DFT results

Task: estimate the PBEsol result for the band of the bend of OH bonded to B and Hf (the higher in wavenumber of 2 such; one mode per cell) at the reacting site after the step B-O-H* + HfCl4 → B-O-HfCl3* + HCl (earlier: BCl3 binds at O-H and loses Cl as HCl, then H2O replaces the grafted group's Cl with OH, releasing HCl (twice)) on OH-terminated α-cristobalite SiO2(101) with 4.9 single Si-OH groups per nm² (cell covering 1.6 square nanometres) (remark: such values missed their lab check in r2SCAN+rVV10; the product may have lower forms).
Answer: harmonic vibrational frequency 950 cm⁻¹

Task: estimate the PBEsol result for the band of the rock of SiH2 bonded to two Ge (one mode per cell) at the reacting site before the step SiH2* → SiH* + H* (bridging neighbouring atoms of two dimers in one row (Ge and Ge)) on otherwise clean Si(001)-2×1, with its top layer of Ge (2.4 nm² cell).
Answer: harmonic vibrational frequency 371 cm⁻¹